Simulation summary

amorphous HfO2 with 6.7 OH per nm², then modified (OH replaced by Cl: 3.3 per nm²), recoil ejection of HfCl2 from the surface, kick along the outward normal to the group HfCl2 as a whole with ligands that it shared with its neighbours, which has 5 Hf-O and 2 Cl-Hf bonds to the surface and whose Hf lies 3.39 Å below the highest atom, 1.19 nm² cell at 0 K by r2SCAN molecular dynamics (remark: not checked against measurements; may be off, as the trajectory didn't conserve energy well; it passes close to another atom; a learned potential made the glass; the threshold for a recoil of one of its atoms alone could be quite different) -> threshold recoil energy (at which the Hf leaves as HfCl2(OH)2) 18.7 eV